| Crystal | Space group | Theory | Heat of formation [eV atom⁻¹] |
|---|---|---|---|
| Pt6Al3Ge2Si | P21 | r²SCAN | -0.81 |
| TiNi7Hg3 | P-3 | r²SCAN | 0.00 |
| Zr3NbAl2 | P-3m1 | r²SCAN | -0.37 |
| InAlOTe2 | Cm | r2SCAN+rVV10 | -0.99 |
| NaPt | R-3m | r²SCAN | -0.23 |
| beta-HfMo2O8 | - | HSE | -2.36 |
| CoNi4BiSb4 | Cmcm | r²SCAN | -0.15 |
| ZrOs2Si2 | Pbca | r²SCAN | -0.68 |
| LiZn4AuSi4F30 | P-1 | r2SCAN+rVV10 | -2.84 |
| NiIrSb2 | Pnnm | r²SCAN | -0.29 |
| PtSeO3 | P21/m | HSE06+D3 | -0.52 |
| Cu6PtO8 | Pmmm | r²SCAN | -0.69 |